Calculated properties

According to PBEsol on rescaled r2SCAN geometries, an added oxygen atom in amorphous Ru$_{37}$Ta$_{37}$N$_{26}$ (mean over sampled cells, zero-point vibrations neglected) (remark: not checked against measurements; an unconverged hop may be higher; for H in metallic glasses such barriers are mostly above the measured ones; a learned potential made the glass) has an E$_a$ per atom for permeation from triplet O$_2$(g) of -0.93 eV and an activation energy for diffusion of 2.38 eV.
According to r2SCAN, an added chlorine atom in amorphous Ru$_{50}$Ta$_{50}$ (in one cell, at the highest saddle of the easiest endless path, with nearby atoms Ru 2.32, Ta 2.39, Ru 2.49, Ru 2.50, Ta 2.60, Ta 2.61 Å away, without zero-point energy) (remark: not checked against measurements; for H in metallic glasses such barriers are mostly above the measured ones; a learned potential made the glass) has an activation energy Q$_p$ for permeation from gaseous Cl$_2$ on a per-atom basis of 2.89 eV and an activation energy for diffusion of 2.14 eV.